Relaxed structures from a DFT study of Mn on Si's site at the Lomer edge dislocation in Si (Fd-3m)

They can include metastable forms and reference structures, such as a clean host or a free molecule. Learned potentials proposed many of the starting structures, and made any amorphous part.

The defect in the dipole's cell (MnSi559, charge +1, net moment 3.9 μB), relaxed in r2SCAN:
560
Lattice="19.118 -19.3038 -1.9265 19.1181 19.3038 1.9234 0 0 15.3992" pbc="T T T"
Si 19.195 -17.248 -0.002
Si 21.211 -15.864 -0.002
Si 17.382 -15.843 -0.003
Si 15.896 -11.676 -0.002
Si 19.628 -11.736 -0.003
Si 23.468 -11.729 -0.003
Si 12.123 -11.562 -0.003
Si 25.448 -10.365 -0.002
Si 14.048 -10.294 -0.002
Si 17.785 -10.312 -0.003
Si 21.551 -10.34 -0.003
Si 8.273 -6.471 0
Si 12.114 -6.472 -0.001
Si 15.829 -6.303 -0.002
Si 19.543 -6.173 -0.003
Si 23.409 -6.152 -0.003
Si 27.364 -6.034 -0.003
Si 31.287 -6.047 -0.002
Si 10.195 -5.235 -0.001
Si 6.491 -5.02 0
Si 13.899 -5.02 -0.002
Si 17.585 -4.805 -0.003
Si 21.413 -4.782 -0.003
Si 25.306 -4.729 -0.003
Si 33.343 -4.742 -0.002
Si 29.336 -4.585 -0.002
Si 9.003 -1.24 -0.001
Si 11.384 -1.242 0
Si 5.411 -0.762 0
Si 14.976 -0.759 -0.002
Si 1.542 -0.707 0
Si 18.859 -0.685 -0.002
Si 26.769 -0.725 -0.004
Si 35.906 -0.668 -0.003
Si 31.963 -0.555 -0.003
Si 22.8 -0.481 -0.001
Si 18.847 -18.592 1.924
Si 17.577 -14.486 1.922
Si 21.393 -14.493 1.922
Si 19.528 -13.104 1.922
Si 23.393 -13.132 1.922
Si 15.824 -12.99 1.923
Si 10.19 -9.017 1.923
Si 14.05 -9.009 1.922
Si 17.788 -8.973 1.921
Si 21.555 -8.946 1.921
Si 25.451 -8.929 1.922
Si 29.315 -8.928 1.923
Si 8.262 -7.746 1.925
Si 12.124 -7.748 1.924
Si 15.895 -7.618 1.922
Si 23.474 -7.56 1.92
Si 19.635 -7.547 1.919
Si 27.381 -7.482 1.922
Si 10.195 -3.99 1.924
Si 6.585 -3.719 1.925
Si 13.805 -3.719 1.924
Si 17.398 -3.445 1.919
Si 21.256 -3.378 1.897
Si 25.205 -3.331 1.924
Si 33.474 -3.346 1.924
Si 29.363 -3.156 1.95
Si 8.507 -2.475 1.924
Si 11.884 -2.474 1.925
Si 4.988 -2.095 1.925
Si 15.405 -2.092 1.923
Si 19.212 -2.033 1.917
Si 23.121 -1.95 1.893
Si 27.161 -1.96 1.941
Si 35.574 -2.021 1.923
Si 31.581 -1.905 1.926
Si 7.935 1.898 1.924
Si 12.439 1.897 1.924
Si 3.936 2.024 1.925
Si 16.431 2.027 1.924
Si 20.272 2.076 1.929
Si 23.948 2.114 1.908
Si 34.513 2.097 1.921
Si 27.605 2.426 1.896
Si 30.992 2.477 1.921
Si 10.186 3.114 1.924
Si 6.04 3.346 1.924
Si 14.331 3.347 1.925
Si 18.264 3.45 1.928
Si 22.049 3.522 1.945
Si 25.657 3.65 1.888
Si 32.915 3.723 1.922
Si 29.28 3.968 1.912
Si 8.255 7.486 1.924
Si 12.127 7.484 1.924
Si 16.031 7.573 1.925
Si 19.866 7.576 1.927
Si 23.608 7.623 1.922
Si 27.373 7.738 1.92
Si 10.193 8.928 1.924
Si 14.054 8.935 1.925
Si 17.946 8.966 1.926
Si 21.72 8.986 1.925
Si 25.454 9.009 1.923
Si 29.308 9.006 1.922
Si 23.682 12.996 1.924
Si 16.115 13.137 1.925
Si 19.978 13.11 1.924
Si 18.114 14.499 1.924
Si 21.929 14.491 1.924
Si 19.198 -17.248 3.848
Si 21.213 -15.864 3.848
Si 17.386 -15.841 3.848
Si 15.895 -11.677 3.847
Si 19.628 -11.735 3.846
Si 23.468 -11.728 3.847
Si 12.121 -11.565 3.844
Si 25.448 -10.365 3.847
Si 14.046 -10.296 3.846
Si 17.784 -10.312 3.846
Si 21.551 -10.339 3.846
Si 8.274 -6.472 3.85
Si 12.113 -6.475 3.85
Si 15.829 -6.303 3.846
Si 19.547 -6.166 3.835
Si 23.403 -6.157 3.845
Si 27.36 -6.038 3.849
Si 10.194 -5.236 3.849
Si 13.898 -5.022 3.848
Si 17.584 -4.804 3.844
Si 21.418 -4.77 3.829
Si 25.298 -4.738 3.844
Si 33.342 -4.742 3.85
Si 9.002 -1.241 3.849
Si 11.383 -1.242 3.849
Si 14.972 -0.762 3.847
Si 1.541 -0.707 3.85
Si 18.846 -0.701 3.846
Si 22.722 -0.661 3.848
Si 35.904 -0.667 3.847
Si 26.682 -0.564 3.823
Si 31.964 -0.548 3.847
Si 7.543 0.548 3.849
Si 12.838 0.548 3.849
Si 3.602 0.671 3.85
Si 16.78 0.673 3.848
Si 20.657 0.721 3.844
Si 24.531 0.763 3.814
Si 34.094 0.766 3.847
Si 28.121 1.236 3.844
Si 30.503 1.24 3.845
Si 10.189 4.575 3.849
Si 6.166 4.744 3.849
Si 25.593 4.984 3.822
Si 33.016 5.023 3.846
Si 29.302 5.22 3.836
Si 8.228 6.039 3.849
Si 12.15 6.037 3.85
Si 23.682 6.302 3.843
Si 27.376 6.447 3.833
Si 31.223 6.462 3.841
Si 21.723 10.322 3.85
Si 25.455 10.293 3.848
Si 23.612 11.683 3.849
Si 22.121 15.847 3.849
Si 18.297 15.869 3.85
Si 20.31 17.253 3.849
Si 31.291 -6.055 3.858
Si 6.491 -5.02 3.85
Si 29.34 -4.603 3.862
Si 5.411 -0.762 3.85
Si 14.21 4.743 3.85
Si 18.096 4.816 3.854
Si 21.895 4.85 3.873
Si 16.099 6.173 3.852
Si 19.95 6.219 3.859
Si 14.06 10.367 3.85
Si 17.953 10.353 3.852
Si 16.036 11.737 3.851
Si 19.878 11.744 3.85
Si 12.137 11.814 3.851
Si 18.847 -18.591 5.773
Si 17.579 -14.484 5.773
Si 21.394 -14.493 5.772
Si 19.53 -13.103 5.772
Si 23.393 -13.131 5.772
Si 15.826 -12.989 5.774
Si 10.185 -9.028 5.773
Si 14.048 -9.012 5.772
Si 17.79 -8.97 5.768
Si 21.552 -8.947 5.771
Si 25.449 -8.93 5.772
Si 29.313 -8.928 5.774
Si 12.119 -7.755 5.773
Si 8.262 -7.748 5.774
Si 15.893 -7.619 5.771
Si 23.47 -7.561 5.77
Si 19.636 -7.542 5.764
Si 27.377 -7.484 5.773
Si 10.192 -3.991 5.774
Si 6.584 -3.719 5.775
Si 13.801 -3.72 5.773
Si 17.387 -3.452 5.771
Si 21.218 -3.425 5.77
Si 25.168 -3.342 5.77
Si 33.465 -3.342 5.773
Si 29.32 -3.118 5.77
Si 8.505 -2.474 5.774
Si 11.88 -2.475 5.774
Si 4.986 -2.095 5.775
Si 15.399 -2.093 5.772
Si 19.2 -2.044 5.771
Si 23.064 -2.015 5.773
Si 35.568 -2.019 5.772
Si 27.062 -1.896 5.766
Si 31.569 -1.896 5.772
Si 7.937 1.898 5.774
Si 12.444 1.897 5.774
Si 3.937 2.024 5.774
Si 16.445 2.023 5.773
Si 20.303 2.056 5.772
Si 24.107 2.096 5.761
Si 34.52 2.098 5.772
Si 27.623 2.469 5.769
Si 31 2.474 5.771
Si 10.189 3.114 5.774
Si 6.041 3.346 5.774
Si 14.339 3.344 5.774
Si 18.287 3.439 5.774
Si 22.117 3.461 5.771
Si 25.705 3.716 5.768
Si 32.921 3.722 5.771
Si 29.309 3.987 5.77
Si 8.255 7.486 5.774
Si 12.128 7.484 5.775
Si 16.032 7.573 5.776
Si 19.867 7.576 5.783
Si 23.614 7.617 5.77
Si 27.369 7.727 5.763
Si 10.193 8.927 5.775
Si 14.055 8.934 5.776
Si 17.946 8.966 5.779
Si 21.724 8.982 5.772
Si 25.457 9.007 5.772
Si 29.304 8.999 5.767
Si 23.682 12.995 5.774
Si 16.114 13.139 5.775
Si 19.979 13.11 5.775
Si 18.114 14.499 5.775
Si 21.929 14.49 5.774
Si 19.198 -17.248 7.698
Si 21.213 -15.864 7.697
Si 17.387 -15.841 7.697
Si 15.899 -11.672 7.698
Si 19.628 -11.734 7.697
Si 23.466 -11.728 7.697
Si 12.122 -11.564 7.702
Si 25.446 -10.365 7.697
Si 14.047 -10.294 7.7
Si 17.789 -10.304 7.697
Si 21.55 -10.338 7.697
Si 8.272 -6.473 7.699
Si 12.11 -6.476 7.697
Si 15.825 -6.306 7.697
Si 19.533 -6.184 7.697
Si 23.398 -6.161 7.697
Si 27.353 -6.035 7.697
Si 31.278 -6.039 7.697
Si 10.193 -5.236 7.699
Si 6.49 -5.02 7.699
Si 13.895 -5.023 7.697
Si 17.579 -4.808 7.697
Si 21.399 -4.797 7.697
Si 25.292 -4.737 7.697
Si 33.337 -4.739 7.698
Si 29.316 -4.574 7.697
Si 9.001 -1.241 7.699
Si 11.383 -1.242 7.699
Si 5.411 -0.762 7.7
Si 14.972 -0.762 7.697
Si 1.541 -0.707 7.7
Si 18.846 -0.704 7.697
Si 22.724 -0.663 7.697
Si 35.904 -0.666 7.697
Si 26.669 -0.552 7.697
Si 31.962 -0.547 7.697
Si 7.543 0.548 7.699
Si 12.839 0.548 7.699
Si 3.602 0.671 7.699
Si 16.782 0.671 7.698
Si 20.66 0.714 7.698
Si 24.536 0.762 7.698
Si 34.095 0.766 7.697
Si 28.123 1.24 7.697
Si 30.505 1.243 7.697
Si 10.19 4.574 7.699
Si 6.167 4.744 7.699
Si 14.214 4.741 7.699
Si 18.107 4.808 7.698
Si 21.925 4.814 7.698
Si 25.604 5.016 7.698
Si 33.018 5.023 7.697
Si 29.311 5.231 7.697
Si 8.229 6.038 7.699
Si 12.152 6.036 7.699
Si 16.107 6.167 7.698
Si 19.972 6.196 7.699
Si 23.681 6.307 7.698
Si 27.39 6.465 7.698
Si 31.231 6.469 7.697
Si 21.727 10.318 7.699
Si 25.457 10.291 7.698
Si 14.061 10.364 7.703
Si 17.95 10.357 7.699
Si 16.034 11.739 7.7
Si 19.881 11.741 7.699
Si 23.614 11.681 7.698
Si 12.138 11.81 7.705
Si 22.119 15.847 7.699
Si 18.293 15.87 7.699
Si 20.308 17.254 7.698
Si 18.847 -18.592 9.623
Si 17.577 -14.485 9.623
Si 21.393 -14.493 9.622
Si 19.528 -13.103 9.623
Si 23.392 -13.131 9.622
Si 15.826 -12.988 9.622
Si 10.191 -9.017 9.625
Si 14.05 -9.008 9.624
Si 17.791 -8.969 9.627
Si 21.553 -8.947 9.623
Si 25.449 -8.93 9.622
Si 29.314 -8.928 9.62
Si 8.262 -7.746 9.624
Si 12.124 -7.748 9.624
Si 15.896 -7.616 9.624
Si 23.471 -7.561 9.623
Si 19.637 -7.541 9.63
Si 27.378 -7.484 9.621
Si 10.192 -3.991 9.623
Si 6.584 -3.719 9.624
Si 13.801 -3.721 9.622
Si 17.386 -3.452 9.622
Si 21.219 -3.425 9.623
Si 25.168 -3.342 9.624
Si 33.465 -3.343 9.622
Si 29.32 -3.119 9.624
Si 8.505 -2.474 9.624
Si 11.88 -2.475 9.624
Si 4.986 -2.095 9.624
Si 15.398 -2.094 9.622
Si 19.2 -2.044 9.624
Si 23.064 -2.015 9.622
Si 35.569 -2.019 9.622
Si 27.062 -1.896 9.628
Si 31.569 -1.897 9.622
Si 7.937 1.898 9.624
Si 12.444 1.897 9.623
Si 3.937 2.024 9.624
Si 16.445 2.023 9.623
Si 20.304 2.056 9.622
Si 24.106 2.096 9.634
Si 34.52 2.099 9.622
Si 27.623 2.468 9.624
Si 31 2.474 9.625
Si 10.189 3.113 9.623
Si 6.041 3.346 9.624
Si 14.339 3.344 9.624
Si 18.287 3.439 9.623
Si 22.118 3.461 9.626
Si 25.705 3.716 9.628
Si 32.921 3.721 9.622
Si 29.31 3.987 9.624
Si 8.254 7.485 9.624
Si 12.128 7.483 9.623
Si 16.035 7.569 9.622
Si 19.868 7.575 9.614
Si 23.615 7.617 9.626
Si 27.37 7.728 9.631
Si 10.192 8.926 9.623
Si 14.058 8.929 9.623
Si 17.947 8.965 9.619
Si 21.725 8.982 9.625
Si 25.457 9.007 9.624
Si 29.305 9 9.628
Si 23.681 12.996 9.623
Si 16.11 13.14 9.624
Si 19.977 13.111 9.623
Si 18.112 14.499 9.623
Si 21.928 14.491 9.623
Si 19.195 -17.248 11.548
Si 21.211 -15.864 11.547
Si 17.382 -15.842 11.548
Si 15.896 -11.676 11.548
Si 19.628 -11.735 11.548
Si 23.467 -11.728 11.547
Si 12.123 -11.561 11.549
Si 25.447 -10.365 11.547
Si 14.048 -10.294 11.548
Si 17.785 -10.311 11.548
Si 21.551 -10.339 11.548
Si 8.273 -6.471 11.549
Si 12.114 -6.472 11.548
Si 15.83 -6.302 11.549
Si 23.403 -6.157 11.549
Si 31.291 -6.055 11.536
Si 27.36 -6.038 11.545
Si 10.195 -5.235 11.549
Si 6.491 -5.02 11.55
Si 13.899 -5.019 11.548
Si 25.298 -4.737 11.55
Si 33.342 -4.743 11.545
Si 29.34 -4.603 11.532
Si 9.002 -1.241 11.549
Si 11.383 -1.242 11.549
Si 5.411 -0.762 11.549
Si 14.972 -0.762 11.547
Si 1.541 -0.707 11.549
Si 18.846 -0.701 11.548
Si 22.723 -0.661 11.547
Si 35.905 -0.667 11.547
Si 31.964 -0.548 11.547
Si 7.543 0.548 11.549
Si 12.838 0.548 11.549
Si 3.602 0.671 11.549
Si 16.78 0.673 11.549
Si 34.095 0.765 11.546
Si 28.121 1.236 11.55
Si 30.503 1.24 11.55
Si 10.188 4.574 11.548
Si 6.166 4.744 11.549
Si 14.21 4.742 11.548
Si 18.097 4.815 11.544
Si 21.895 4.85 11.524
Si 33.017 5.025 11.546
Si 8.227 6.038 11.549
Si 12.149 6.037 11.548
Si 16.1 6.171 11.547
Si 19.951 6.218 11.538
Si 21.723 10.322 11.548
Si 25.455 10.293 11.548
Si 14.062 10.363 11.544
Si 17.953 10.352 11.546
Si 16.036 11.736 11.546
Si 19.878 11.743 11.548
Si 23.612 11.683 11.548
Si 12.139 11.809 11.541
Si 22.119 15.847 11.548
Si 18.293 15.87 11.548
Si 20.308 17.254 11.548
Si 19.548 -6.166 11.558
Si 17.585 -4.803 11.551
Si 21.419 -4.769 11.564
Si 26.683 -0.564 11.571
Si 20.657 0.722 11.552
Si 24.532 0.763 11.581
Si 25.594 4.985 11.573
Si 29.302 5.22 11.557
Si 23.683 6.302 11.554
Si 27.377 6.448 11.561
Si 31.224 6.463 11.552
Si 29.364 -3.156 13.444
Si 18.847 -18.592 13.473
Si 17.577 -14.486 13.472
Si 21.393 -14.494 13.472
Si 19.528 -13.104 13.472
Si 23.393 -13.132 13.472
Si 15.824 -12.991 13.472
Si 10.191 -9.016 13.473
Si 14.05 -9.008 13.473
Si 17.789 -8.972 13.473
Si 21.555 -8.946 13.473
Si 25.451 -8.929 13.472
Si 29.315 -8.928 13.472
Si 8.261 -7.746 13.474
Si 12.124 -7.747 13.473
Si 15.895 -7.617 13.473
Si 23.474 -7.56 13.474
Si 19.635 -7.547 13.474
Si 27.381 -7.482 13.472
Si 10.195 -3.99 13.474
Si 6.585 -3.719 13.475
Si 13.806 -3.718 13.473
Si 17.398 -3.445 13.474
Si 21.257 -3.377 13.496
Si 25.205 -3.33 13.47
Si 33.475 -3.347 13.471
Si 8.507 -2.474 13.474
Si 11.884 -2.474 13.474
Si 4.987 -2.095 13.475
Si 15.405 -2.091 13.473
Si 19.213 -2.033 13.478
Si 27.162 -1.961 13.452
Si 35.574 -2.021 13.471
Si 23.122 -1.949 13.503
Si 31.582 -1.906 13.468
Si 7.935 1.898 13.474
Si 12.439 1.897 13.473
Si 3.936 2.024 13.474
Si 16.432 2.026 13.472
Si 20.273 2.075 13.467
Si 23.952 2.115 13.487
Si 34.514 2.097 13.472
Si 27.605 2.427 13.497
Si 30.994 2.478 13.474
Si 10.186 3.113 13.473
Si 6.04 3.346 13.473
Si 14.331 3.346 13.473
Si 18.265 3.449 13.471
Si 22.052 3.521 13.452
Si 25.659 3.653 13.507
Si 32.916 3.724 13.47
Si 29.281 3.969 13.482
Si 8.255 7.486 13.473
Si 12.127 7.484 13.473
Si 16.031 7.573 13.472
Si 19.866 7.576 13.469
Si 23.608 7.623 13.473
Si 27.373 7.738 13.475
Si 10.192 8.927 13.473
Si 14.054 8.934 13.472
Si 17.946 8.966 13.472
Si 21.72 8.986 13.473
Si 25.454 9.01 13.473
Si 29.307 9.006 13.473
Si 23.682 12.996 13.473
Si 16.115 13.137 13.472
Si 19.978 13.111 13.473
Si 18.114 14.499 13.473
Si 21.928 14.491 13.473
Si 7.544 0.548 15.399
Si 12.839 0.549 15.398
Si 3.602 0.671 15.399
Si 16.784 0.679 15.398
Si 20.662 0.757 15.398
Mn 24.805 0.836 15.4
Si 34.093 0.761 15.396
Si 28.126 1.147 15.396
Si 30.515 1.241 15.397
Si 10.188 4.575 15.398
Si 6.166 4.744 15.398
Si 14.208 4.744 15.398
Si 18.094 4.816 15.398
Si 21.894 4.848 15.397
Si 25.594 5.006 15.398
Si 33.015 5.023 15.396
Si 29.303 5.228 15.396
Si 8.227 6.039 15.398
Si 12.149 6.038 15.398
Si 16.098 6.174 15.398
Si 19.95 6.218 15.398
Si 23.675 6.31 15.398
Si 27.38 6.459 15.397
Si 31.225 6.465 15.396
Si 21.722 10.322 15.398
Si 25.455 10.294 15.397
Si 14.06 10.366 15.398
Si 17.952 10.353 15.398
Si 16.036 11.737 15.398
Si 19.878 11.744 15.398
Si 23.612 11.683 15.398
Si 12.137 11.814 15.396
Si 22.121 15.847 15.398
Si 18.297 15.869 15.398
Si 20.31 17.253 15.398
